First-principles data

We ran DFT (r2SCAN) on Mn4N [Pm-3m] (+2.4% biaxial strain in the (111) plane) and found that its density of states at the Fermi energy is 0.760 states/eV per atom, its DOS spin polarization near E_F is 28.30 % and its largest single-site spin moment (m_max) is 3.553 μB. In experiments on unstrained Mn4N (perovskite type, Pm-3m), the ordered moment is 3.85 μB (for Mn, Mn(e) site, antiparallel to Mn(f)).